Computed values

crystal, symmetry, method, maximum integrated spin magnetization within an atomic sphere [Bohr magnetons]
Y4MgV3O12, "P-1, triclinic", r2SCAN+U, 1.48
Li3Y2US6, "C2/m, monoclinic", r2SCAN, 2.51